| Crystal | Space group | Case | Method | Remark | Result |
|---|---|---|---|---|---|
| SiC | P3m1 | +0.75% biaxial strain in the (0001) plane | DFT-PBEsol | - | elastic strain energy 2.034 meV/atom; mean in-plane stress σ∥ (positive = tensile) 4.347 GPa |
| beta-Sn3N4 | - | -0.75% uniaxial strain along [11-20] | DFT-PBE | - | elastic strain energy 0.234 meV/atom; axial stress under uniaxial loading (tensile positive) -0.505 GPa |
| H4SnN2F2 | C2/m | +0.75% shear strain between [001] and [010] | DFT (LDA) | - | elastic strain energy -0.006 meV/atom; shear stress -0.023 GPa |
| Ni2CoCrB4 | Pm | -1.5% biaxial strain in the (001) plane | MACE-MPA-0 (machine-learned potential) | - | elastic strain energy 4.464 meV/atom; mean in-plane stress σ∥ (positive = tensile) -6.037 GPa |
| MgB2TiO6 | R-3 | +1.6% biaxial strain in the (11-20) plane, other dimensions held | SevenNet-0 (machine-learned potential) | - | elastic strain energy 4.176 meV/atom; mean in-plane stress σ∥ (positive = tensile) 4.289 GPa |
| Sn2ZnCdO6 | R3 | +3.6% shear strain between [0001] and [11-20] | MACE-MPA-0 (machine-learned potential) | - | elastic strain energy 0.943 meV/atom; shear stress 0.677 GPa |
| Mg2TiSiO6 | R3 | +1.6% biaxial strain in the (10-10) plane | rigid-ion Morse (force field) | - | elastic strain energy 4.781 meV/atom; mean in-plane stress σ∥ (positive = tensile) 4.646 GPa |
| Cd4Se2STe | Pmm2 | +1.5% uniaxial strain along [100] | DFT-r2SCAN | - | elastic strain energy 0.818 meV/atom; axial stress under uniaxial loading (tensile positive) 0.653 GPa |
| InCuP2Se6 | - | isolated sheet, -1% uniaxial strain along a shortest lattice vector | CHGNet 0.3.0 (machine-learned potential) | - | elastic strain energy -13.57 meV/atom; σ2D (uniaxial, tensile positive) 0.233 N/m |
| Al2Ga2AsSb3 | R3m | -1.5% biaxial strain in the (0001) plane, other dimensions held | DFT-PBEsol | - | elastic strain energy 5.597 meV/atom; mean in-plane stress σ∥ (positive = tensile) -2.166 GPa |
| CoIrSi2 | P2_1 | +1% biaxial strain in the (001) plane, other dimensions held | DFT-PBEsol | - | elastic strain energy 4.073 meV/atom; mean in-plane stress σ∥ (positive = tensile) 5.432 GPa |
| CsSnClIBr | P4/mmm | +2.4% uniaxial strain along [100] | DFT-r2SCAN | doubtful | elastic strain energy 2.868 meV/atom |